Calculated properties

interstitial O in amorphous In-Zn oxide (In:Zn = 1:1), at a site where it rests at charge 0 as a peroxide ion, with O bonded to Zn at 2.16 Å, In at 2.18 Å, In at 2.30 Å, and O bonded to Zn at 2.16 Å, In at 2.16 Å, In at 2.39 Å, Fermi level at the conduction band minimum, against ½O2
functional: HISS
remark: a learned potential made the glass; not checked against measurements, and a related check on crystals missed; a single hole may be bound too weakly; one site in one model; a lower form of another sort isn't counted
formation energy (charge -1): 0.40 eV

o-hafnium dioxide (No. 29), Si at the Hf position
functional: r²SCAN with HSE06 band edges
remark: the host's gap may be too narrow
transition level above valence band (-1/-2): 5.01 eV
transition level below conduction band (-1/-2): 1.07 eV

the reaction CH3O* → HCHO* + H* on Si-terminated CoSi2(111)
functional: r²SCAN+rVV10//rev-vdW-DF2
remark: the same calculation in rev-vdW-DF2 missed its lab check
activation barrier from the adsorbed reactant: 1.03 eV

hydrolytic cleavage of the indium–phosphorus bond of the InP model compound In(OH)2(H2O)-PH2 by H2O in an aqueous medium, no further explicit waters, etchant at 1 mol/L, hydrolysis
functional: PBE0-D3(BJ)/SMD//B3LYP-D4
remark: this method missed its lab check; includes the metal's uptake of water; the metal may hold too few waters
Gibbs energy of the reactant complex relative to the separated reactants (25 °C): 0.0 kJ/mol
Gibbs energy of the transition state relative to the separated reactants (In-O forms, In-P breaks and H transfer, 25 °C): 125.7 kJ/mol
Gibbs energy of the product complex relative to the separated reactants (25 °C): 53.1 kJ/mol

β-ZrF4(100), reaction Zr* + 4 F* + 2 Hacac(g) → Zr vacancy + ZrF2(acac)2(g) + 2 HF(g) at a top Zr atom (originally bonded to 6 F), 1.54 nm² cell
functional: rev-vdW-DF2//r²SCAN+rVV10
remark: r2SCAN+rVV10 missed its lab check on which materials etch
overall reaction energy per atom removed: 2.33 eV

α-cristobalite SiO2(101) with 4.9 single silanols per nm², surface O atom (bonded to H and Si, and to Al of the adsorbate; 0.1 Å below the adsorbate-free surface's top heavy atom) beside the adsorbed product of the step O-AlEt2* + H2O → O-AlEt(OH)* + C2H6 (earlier: AlEt3 monomer binds at O-H and loses Et as C2H6), coverage 0.61 per nm²
functional: r²SCAN ΔSCF on r²SCAN+rVV10 geometries
remark: its lab check passed, but had no case like this; the product may have lower forms
core-level O 1s binding energy (from the vacuum level of the adsorbate-free surface, calibrated to one measured line): 540.00 eV
core-level O 1s binding-energy shift (relative to the substrate's own line): 2.03 eV
initial-state part of the O 1s shift (relative to the substrate's own line): 1.71 eV
final-state (screening) part of the O 1s shift (relative to the substrate's own line): 0.32 eV

gas-phase dissociative electron attachment e⁻ + ZrCpBr3 → ZrCpBr2⁻ + Br
functional: r²SCAN-D4//ωB97X-D3(BJ)
remark: not checked against measurements; a ground state's spin is unsure
thermochemical threshold energy at 0 K: 2.93 eV

unsaturated Si bond on an Si atom bonded to one Ge, one O and one Si near the interface of HfO2/SiO2 on Si0.5Ge0.5(001) with the in-plane lattice constant of Si, 0.6 Å into the Si0.5Ge0.5 from interface 1, the upper (001) face of Si0.5Ge0.5 against SiO2, Fermi level at the VBM of Si0.5Ge0.5, against H2 molecules
functional: r2SCAN meta-GGA
remark: one site in one model; not checked against measurements
formation energy from the H-passivated site (charge +1): 1.48 eV
formation energy from the H-passivated site (charge 0): 1.22 eV
formation energy from the H-passivated site (charge -1): 1.81 eV

fluorinated (0001)-oriented alpha-phase Al2O3, fluorine areal density 10.2×10¹⁴ cm⁻², reaction Al* + 3 F* + 3 SiBr4(g) → Al vacancy + AlBr3(g) + 3 SiFBr3(g) at a top Al atom (originally bonded to 3 F and 3 O), restructured surface, 1.37 nm² supercell
functional: HSE06-D3(BJ)//r²SCAN+rVV10
remark: r2SCAN+rVV10 missed its lab check on which materials etch; the starting site has a lower form; the surface has many rebuilt forms, and lower ones may exist
overall reaction energy per atom removed: 3.71 eV

the gas-phase dissociative ionization e⁻ + HfCp2(NH2)2 → HfCp2(NH2) + NH2⁺ + 2 e⁻
functional: ωB97M-V//ωB97X-D3(BJ)
remark: not checked against measurements
thermochemical threshold energy at 0 K: 14.86 eV

monoclinic (P21/c) Hf0.5Zr0.5O2 with Tm on 18.8% of the cation sites and compensating vacancies on 4.69% of the O sites, stress-free, one quasi-random Hf13Zr13Tm6O61 cell
functional: r²SCAN+rVV10
mean Bader charge of Tm: 2.20 e
mean Bader charge of Hf: 2.72 e
mean Bader charge of Zr: 2.66 e
mean Bader charge of O: -1.36 e

amorphous HfO2 between TiN(001) electrodes with 5.2 more O per nm², Hf atom (bonded to 6 O at 1.99 to 2.24 Å and 1 Cl at 2.90 Å; bonded to the added Cl; 3.0 Å into the amorphous HfO2 from the electrode's outer plane) at Cl on N's site (in the electrode's outer plane) in a stack
functional: PBEsol ΔSCF on r²SCAN geometries
remark: atoms' shifts narrowly missed their lab check; one small model of the interface; the stack has a lower, rebuilt form; includes a wider rearrangement of the stack; atoms move off their sites; the frozen core made Hf's shifts 21% too large in test molecules
core-level Hf 4f binding-energy shift (relative to the same atom without the defect): 0.05 eV
initial-state part of the Hf 4f shift (relative to the same atom without the defect): 0.04 eV
final-state (screening) part of the Hf 4f shift (relative to the same atom without the defect): 0.01 eV

gaseous isocyanic acid (HNCO), N atom (bonded to H and C), molecule in vacuo
functional: PBEsol ΔSCF on r²SCAN+rVV10 geometries
core-level N 1s binding energy (from the vacuum level, calibrated to one measured line): 406.46 eV
core-level N 1s binding-energy shift (relative to N bonded to 3 H in gaseous NH3): 0.94 eV

dissociation of gaseous Ir(SiH3) into Ir and SiH3
functional: B2GP-PLYP-D3(BJ)//ωB97X-D3(BJ)
remark: not checked against measurements
bond dissociation energy at 0 K: 3.13 eV

the reaction SiBr2Cl2* → SiBr2Cl* + Cl* on Si-terminated Mo5Si3(110)
functional: harmonic transition-state theory on r²SCAN+rVV10//rev-vdW-DF2
remark: the same calculation in rev-vdW-DF2 missed its lab check on barriers
log10 of the forward rate constant in s⁻¹ (200 °C): 6.1
log10 of the forward rate constant in s⁻¹ (300 °C): 7.2
log10 of the forward rate constant in s⁻¹ (400 °C): 8.0
log10 of the backward rate constant in s⁻¹ (300 °C, per site at unit coverages): -6.6
log10 of the reaction probability per collision from the gas (300 °C): -5.7

NaPt3O4 (sodium platinum oxide) (No. 223), geometry optimized at the r²SCAN level
functional: HSE06 hybrid DFT
ballistic conductance per area (across the (001) plane): 0.242 ×10¹⁵ S/m²
ballistic conductance per area (across the (110) plane): 0.317 ×10¹⁵ S/m²
ballistic conductance per area (across the (111) plane): 0.370 ×10¹⁵ S/m²

low-density amorphous InGaZnO4 (5.53 g/cm³) with one O atom replaced by N, O site with d(O–Zn) = 1.96 Å and d(O–In) = 2.05, 2.07 Å in the defect-free cell
functional: HISS
remark: a learned potential made the glass; not checked against measurements, and a related check on crystals missed; a single hole may be bound too weakly; one site in one model
transition level below conduction band (0/-1): 0.84 eV
transition level above valence band (0/-1): 2.46 eV

rock-salt TaC (Fm-3m), r2SCAN structure
functional: LAK + Boltzmann transport with a constant mean free path
remark: the same calculation in r2SCAN missed its lab check
ordinary weak-field Hall coefficient at 295 K (negative if electron-like): -0.981 ×10⁻¹⁰ m³/C

gas-phase dissociative electron attachment e⁻ + SbEt → Sb⁻ + C2H5
functional: CCSD(T)//ωB97X-D3(BJ)
remark: not checked against measurements
thermochemical threshold energy at 0 K: 0.85 eV

YNi4P2 (P42/mnm), r2SCAN structure
functional: r2SCAN meta-GGA
ballistic conductance per area (across the (001) plane): 0.530 ×10¹⁵ S/m²
ballistic conductance per area (across the (100) plane): 0.409 ×10¹⁵ S/m²
ballistic conductance per area (across the (110) plane): 0.424 ×10¹⁵ S/m²
ballistic conductance per area (across the (101) plane): 0.511 ×10¹⁵ S/m²
ballistic conductance per area (across the (111) plane): 0.496 ×10¹⁵ S/m²

fluorine incorporated in place of oxygen in an amorphous In-Ga-O network (In-to-Ga ratio of 2 to 1), O site, d(O–In) = 2.08, 2.14, 2.15, 2.40 Å in the pristine structure
functional: r2SCAN meta-GGA
remark: a learned potential made the glass; not checked against measurements; one site in one model
reaction energy of filling the O vacancy (negative if favourable) (from ½F2, charge 0 when empty and +1 when filled, Fermi level at the conduction band minimum): -5.24 eV
reaction energy of filling the O vacancy (negative if favourable) (from ½F2, charge +2 when empty and +1 when filled, Fermi level at the conduction band minimum): -4.54 eV

gas-phase protolysis Ir(EtCp)(cod) + HCl → Ir(cod)Cl + EtCpH, EtCpH: 1-ethylcyclopentadiene, cod: 1,5-cyclooctadiene
functional: r²SCAN-D4//ωB97X-D3(BJ)
remark: the same calculation in ωB97M-V missed its lab check on transition metals' reaction enthalpies
reaction enthalpy at 298 K: 91.6 kJ/mol

amorphous In-Zn oxide (In:Zn = 2:1), O atom (bonded to 3 In; to 4 In without the defect; 3.70 Å from the defect) at an O vacancy (charge +2; the missing O was bonded to 4 In; nearest metals In at 2.0 Å, In at 2.1 Å, In at 2.3 Å, In at 2.6 Å and In at 3.4 Å)
functional: HSE06 on r²SCAN geometries
remark: such values missed their lab check; a learned potential made the glass
quadrupole coupling C_Q of ¹⁷O: 3.46 MHz

AlH(CH3)2(ads) → Al(CH3)2(ads) + H(ads) on θ-CuAl2(001) (Al termination, Cu precoverage 21.9 nm⁻²), lateral cell area: 1.46 nm²
functional: harmonic transition-state theory on RPBE//rev-vdW-DF2
remark: the layer has a lower arrangement that the search missed; the barrier may be too high, as the path starts above the reactants' lowest state; the surface itself rearranges; counts from the reactant's rearranged layer; the layer is metastable
log10 of the reaction probability per collision from the gas (300 °C): -2.8

*CHNH → *HCN + *H over Mo(111)
functional: RPBE//rev-vdW-DF2
remark: not checked against measurements
reaction energy (each species adsorbed separately): -0.65 eV

Ru(10-11) slab with a NH3 adsorbate layer, lateral cell area: 0.93 nm²
functional: RPBE//rev-vdW-DF2
remark: at best metastable in rev-vdW-DF2
mean adsorption energy per adsorbate (negative if bound) (7.6 per nm²): -0.08 eV

bcc Mo(110) / AlAu2-terminated P21/m AuAl(101) junction, stacking from bottom to top, 13:3 coincidence cell, strain ≤ 1.7%, close-packed rows rotated by 6° from one crystal to the next
functional: r2SCAN meta-GGA
remark: this method missed its lab check; an idealized interface; a lower structure may exist
work of adhesion (between the lower Mo and the upper AuAl): 2.99 J/m²

adsorbed MoF5 on silicon-terminated MoSi2(10-11) (hexagonal polymorph)
functional: RPBE//rev-vdW-DF2
remark: the same calculation in rev-vdW-DF2 missed its lab check; the surface itself rearranges
adsorption energy (negative if bound): -0.93 eV
formation energy (against Mo(s), HF(g) and H2(g)): -1.60 eV

NH2/H-terminated Si(100)-(2×1) (one of each per dimer, all NH2 on the same side of the dimer row), C atom (in C9H24HfN3; bonded to 3 H and C; one of 3 alike) of the adsorbed product of the step N-H* + Hf(NEtMe)4 → N-Hf(NEtMe)3* + HNEtMe, coverage 0.85 × 10¹⁴ cm⁻²
functional: HSE06 ΔSCF on r²SCAN+rVV10 geometries
remark: its lab check passed, but had no case like this; the product may have lower forms
core-level C 1s binding energy (from the vacuum level of the adsorbate-free surface, calibrated to one measured line): 289.13 eV

hafnon (hafnium orthosilicate), vacancy-vacancy pair (V(O)–V(Si)), charge -1, spin 1/2, about C1 symmetry, nucleus: O with 2 Hf at 2.05 to 2.13 Å and 1 O at 2.22 Å, with the most spin
functional: r²SCAN on HSE06 geometries
remark: this charge is never the stable one
quadrupole coupling eQVzz/h of ¹⁷O: -14.1 MHz
net spin on the atom (in its Voronoi cell): 0.837 electrons

methanol on clean Ti(0001), coverage 0.84 per nm², reacted: split into CH3O (on Ti) and H (on Ti), 1 O-H bond opened
functional: r²SCAN+rVV10
remark: this method missed its lab check; the slab's magnetism is unchecked; the slab's magnetism is probably much exaggerated; other products may be lower
reactive adsorption energy from the gas (negative if exothermic): -3.99 eV

elementary step Ta(CH3)2* + * → Ta(CH3)* + CH3* on Si-terminated TaSi2(10-12)
functional: optB88-vdW//rev-vdW-DF2
remark: the same calculation in rev-vdW-DF2 missed its lab check
activation barrier from the adsorbed reactant: 0.21 eV